Simulation summary

| compound | system | method | remark | result |
|---|---|---|---|---|
| Mg diffusion along the coincidence interface of Rh(111) with Al-terminated α-Al2O3(0001) | matched at 3:1 surface cells, rotated by 30°, Al2O3 strained by -2.2% and -2.2% | DFT-PBEsol | the same calculation in r2SCAN missed its lab check; an idealized interface; the cell's two interfaces act on each other across the thin layer | relative energy of substitutional Mg, referenced to the most stable Mg state there 0.00 eV; E(Mg_Rh + V_Rh pair) − E(most stable Mg state there) 0.02 eV; energy difference between the Mg interstitial or interstitialcy and the most stable state of Mg there 1.20 eV |
| bulk diffusion of Mg in fcc Cu | - | RPBE | the same calculation in r2SCAN missed its lab check | relative energy of substitutional Mg, referenced to the most stable Mg state there 0.00 eV; E(Mg_Cu + V_Cu pair) − E(most stable Mg state there) 0.89 eV |